Calculated properties

1. monoclinic VPO4·2H2O (P21/c, monoclinic): r2SCAN+U shear modulus G 36 GPa, elastic modulus 93 GPa
2. CrTiF8 (P-1): r2SCAN+U+rVV10 V/N 13.2 Å³ per atom
3. HPC-Bi2O3, compare: structure: RPBE electronic band gap from the Hammer–Hansen–Nørskov (RPBE) functional 1.71 eV; vs expt.: Bi2O3 (phase not stated): band gap = 2.8 eV (300 K, direct)
4. Ag4P3 (P1): r2SCAN+rVV10 ΔHf 0.01 eV atom⁻¹
5. ScTeI7 (C2/m): r2SCAN+rVV10 ΔHf -0.70 eV atom⁻¹
6. trigonal Gd3 Ni2 Pb1 (P-3m1, trigonal): r²SCAN ΔHf -0.31 eV atom⁻¹
7. orthorhombic N3 Na1 Si2 (Cmc21, orthorhombic): HSE06 computed band gap 5.76 eV
8. rhombohedral Ag4 Ni1 Te4 (R-3, rhombohedral): r2SCAN+rVV10 V/N 22.6 Å³ per atom
9. orthorhombic Ba1 In2 Se5 Sr1 (Pca21, orthorhombic): r²SCAN magnetic moment 0.00 μB per atom
10. SiO(SO3) (Pmc21): r2SCAN+rVV10 ΔHf -1.93 eV atom⁻¹
11. monoclinic As1 Cu1 F7 Sr1 (P21/c, monoclinic): r²SCAN computed smallest valence-to-conduction band separation at the same k-point 2.42 eV
12. Sc2SiTe5 (P21/c), no spin: r2SCAN+rVV10 V/N 31.3 Å³ per atom
13. monoclinic Ag2 Hf1 O3 (Cm, monoclinic): r²SCAN density 8.14 g cm⁻³, energy relative to competing phases 33 meV/atom, E_coh 5.38 eV atom⁻¹
14. orthorhombic O5 Pd3 Sn1 (Cmmm, orthorhombic), spin-paired calculation: r2SCAN+rVV10 V/N 12.5 Å³ per atom
15. WC-type VN (P-6m2): r²SCAN ΔHf -1.36 eV atom⁻¹; vs expt.: VN (B1, Fm-3m): formation enthalpy = -217.3 kJ/mol
16. triclinic Bi1 Nb1 Sb1 Se6 (P-1, triclinic): r2SCAN+rVV10 V/N 26.4 Å³ per atom
17. monoclinic Ba3 Hf1 O5 (C2/m, monoclinic): r²SCAN ΔHf -3.10 eV atom⁻¹
18. monoclinic Al3 Fe6 Mn1 (P21/m, monoclinic): r²SCAN maximum local magnetic moment 3.26 Bohr magnetons, spontaneous magnetization 1.65 T, magnitude of the spin polarisation of the Fermi-level density of states 21 %, energy gain of the FM state over the most stable alternative spin configuration 26 meV per magnetic atom
19. Sn3Si3Bi (P3): r²SCAN V/N 29.3 Å³ per atom
20. tetragonal Cr1 O2 (I-42d, tetragonal): r2SCAN+U magnetic moment 0.67 μB per atom; vs expt.: Cr1 O2 (P42/mnm): saturation moment per atom = 0.667 μB (0 K)
21. triclinic Br7 Cr1 In1 (P-1, triclinic): r2SCAN+U+rVV10 magnetic moment 0.00 μB per atom
22. Ti3Nb3CdGa (R3): r2SCAN+rVV10 ΔHf -0.12 eV atom⁻¹
23. orthorhombic Al1 Pt2 (Pnma, orthorhombic), spin-paired calculation: r²SCAN V/N 14.6 Å³ per atom
24. CaLaScHfO6 (P21): r²SCAN V/N 13.1 Å³ per atom
25. monoclinic Fe1 Ta2 Te6 (C2/m, monoclinic): r2SCAN+rVV10 V/N 25.9 Å³ per atom
26. KAl2Bi (Cmcm), no spin: r²SCAN density 4.28 g cm⁻³, E_coh 2.69 eV atom⁻¹, N(EF) 0.274 per eV per atom
27. Nb7C2 (Cmc21): r²SCAN V/N 15.6 Å³ per atom
28. Na2AgSiO4 (C2/c): r²SCAN V/N 13.4 Å³ per atom
29. tetragonal Cu2 O4 Zr1 (I41/a, tetragonal): r²SCAN stabilization energy of the best altermagnetic state over the best non-altermagnetic state -0.2 meV per magnetic atom
30. triclinic Al2 O5 Ti3 (P-1, triclinic): r2SCAN+U density 4.28 g cm⁻³, energy relative to competing phases 90 meV/atom, N(EF) 0.09 per eV per atom
31. trigonal Ca1 Cl6 Zn2 (P-31m, trigonal): r²SCAN bulk elastic modulus 45 GPa
32. monoclinic Ge1 Y7 (C2/m, monoclinic): r²SCAN density 4.63 g cm⁻³, energy relative to competing phases 47 meV/atom, E_coh 4.35 eV atom⁻¹, N(EF) 0.68 per eV per atom